Computed values

RPBE predicts that GdSi (Pnma) has a μ_spin(Gd) of 7.05 μ_B.
BLYP gives the gadolinium carbide GdC₂ (I4/mmm, #139) a μ_spin(Gd) of 6.79 μ_B.
HSE06 predicts that GdPdBi (F-43m) has a μ_spin(Gd) of 7.07 μ_B.
r2SCAN gives orthorhombic GdFeO₃ a μ_spin(Gd) of 6.85 μ_B and a μ_spin(Fe) of 3.80 μ_B.
LDA gives C15 GdFe₂ a μ_spin(Gd) of 7.09 μ_B and a μ_spin(Fe) of 1.53 μ_B.
B3LYP gives Gd₃Ga₅O₁₂ garnet a μ_spin(Gd) of 6.89 μ_B.
r2SCAN+D3 gives the gadolinium copper oxide Gd₂CuO₄ (I4/mmm, #139) a μ_spin(Gd) of 6.84 μ_B and a μ_spin(Cu) of 0.48 μ_B.
LAK gives the cesium gadolinium mercury selenide CsGdHgSe₃ (Cmcm, #63) a μ_spin(Gd) of 7.01 μ_B.
optB88-vdW gives GdRu2 (P63/mmc) a μ_spin(Gd) of 6.97 μ_B and a μ_spin(Ru) of 0.14 μ_B.
LAK gives GdIn3 (Pm-3m) a μ_spin(Gd) of 7.17 μ_B.
rVV10 gives B3 Cd4 Gd1 O10 (Cm, #8) a μ_spin(Gd) of 6.78 μ_B.
r2SCANh gives Ga1 Gd4 S9 Sb1 (Aea2, #41) a μ_spin(Gd) of 7.00 μ_B.
optB86b-vdW predicts that Ba2GdInSe5 (Cmc21) has a μ_spin(Gd) of 6.89 μ_B.
LDA gives the barium gadolinium indium telluride Ba₂GdInTe₅ (Cmc2₁, #36) a μ_spin(Gd) of 6.88 μ_B.
r2SCAN+rVV10 predicts that GdAs (Fm-3m) has a μ_spin(Gd) of 7.03 μ_B.
rev-vdW-DF2 gives C15 GdRh₂ a μ_spin(Gd) of 6.97 μ_B.
B3LYP gives the gadolinium manganese oxide GdMnO₃ (Pnma, #62) a μ_spin(Gd) of 6.86 μ_B and a μ_spin(Mn) of 3.27 μ_B.
vdW-DF-cx gives the gadolinium rhodium silicide GdRh₂Si₂ (I4/mmm, #139) a μ_spin(Gd) of 7.00 μ_B.
LAK predicts that GdPd intermetallic (Cmcm, #63) has a μ_spin(Gd) of 7.20 μ_B.
LAK gives hcp Gd a μ_spin(Gd) of 7.56 μ_B. Measurements on it find an ordered moment of 6.44 μB (single crystal, for Gd, local 4f moment by spin density integration, below saturation at unstated measurement temperature, excludes conduction electron polarization, polarized neutron diffraction).